First-principles data

amorphous SiO2 with 4.1 OH per nm², band of the Hf-Cl stretch of Cl bonded to Hf (mixed with the torsion of OH bonded to Si; one mode per cell) at the reacting site after the step O-H* + HfCl4 → O-HfCl3* + HCl, 1.5 nm² cell / DFT (PBEsol) (remark: not checked against measurements; one small patch, and a learned potential made the glass; the product may have lower forms) / infrared intensity (per cell, field normal to the surface): 18 km/mol
CN(ads) on tetragonal WSi2(112), Si termination, slab area 1.24 × 10⁻¹⁴ cm² per cell / RPBE//rev-vdW-DF2 (remark: not checked against measurements) / mean formation energy per adsorbate (0.8 per nm², against CH4(g), NH3(g) and H2(g)): 2.48 eV / mean formation energy per adsorbate (3.2 per nm², against CH4(g), NH3(g) and H2(g)): 2.70 eV
AlN with dual cation substitution by Mg (8.33%) and Hf (8.33%) in the layered-hexagonal (h-BN-type) phase, layers held planar, zero pressure, one Al40Mg4Hf4N48 SQS / HSE06 on r2SCAN+rVV10 geometries (remark: not checked against measurements) / highest filled level relative to the wurtzite phase's (aligned at the anions): 0.89 eV / lowest empty level relative to the wurtzite phase's (aligned at the anions): 0.37 eV
silicon-I, yttrium at a substitutional site, charge state -1, off-center Y, free-carrier scattering neglected / PBEsol (partly with r2SCAN force constants) + T-matrix and Boltzmann transport (remark: the same calculation in r2SCAN missed its lab check on dopants that give free carriers; from a small supercell, whose images affect the defect strongly; rough, as it relaxed to another structure than r2SCAN's; that move may be an artifact of one k-point; rough, as its distortion may be an artifact of one k-point) / threshold defect concentration (lowering the lattice thermal conductivity at 300 K by 10%): 9.1e+17 cm⁻³ / threshold defect concentration (lowering the lattice thermal conductivity at 300 K by 50%): 2.4e+19 cm⁻³
amorphous Al2O3 surface with an OH density of 7.2 nm⁻², tetrakis(dimethylamido)molybdenum adsorbed on a full inhibitor layer of aniline (bound by aniline + OH* → C6H6N* + H2O; 4.5 per nm²), less one molecule per cell,, 1.11 nm² of surface per supercell / r2SCAN+rVV10 (remark: one patch of a glass that a learned potential made; the slab has a lower form) / shortest distance from the molecule's H to an inhibitor's H: 2.29 Å / height of the precursor's Mo above the undisturbed layer's top heavy atom: 2.8 Å / net Bader charge of the adsorbed molecule: 0.01 e
holes self-trapped as a peroxide in the +2 charge state in amorphous indium zinc oxide (In:Zn atomic ratio 1:1), on atoms within a few Å of an O site at the top of the valence band, originally bonded to Zn at 1.95 Å, Zn at 1.97 Å, Zn at 2.00 Å, In at 2.23 Å, Fermi level at the conduction band minimum, against the perfect film / r2SCAN meta-GGA (remark: a learned potential made the glass; not checked against measurements, and a related check on crystals missed; one site in one model; the holes would rather be in the valence band) / formation energy (charge +2): 2.46 eV
silver interstitial in amorphous Ta50Si20N30, atom relaxed after insertion at the largest voids, unweighted mean over sites / PBEsol on r2SCAN geometries (remark: not checked against measurements; a learned potential made the glass; the glass settled further at some sites) / solution energy (against bulk Ag): 1.02 eV
isolated neutral Mg–Pd atom pair, most stable electronic state found, E = 0 for the dissociated atoms / scalar-relativistic r2SCAN (remark: not checked against measurements) / interaction energy (0.5 Å apart): 1062.8 eV / interaction energy (0.6 Å apart): 602.7 eV / interaction energy (0.7 Å apart): 362.2 eV / interaction energy (0.8 Å apart): 227.1 eV / interaction energy (0.9 Å apart): 145.4 eV / interaction energy (1 Å apart): 92.96 eV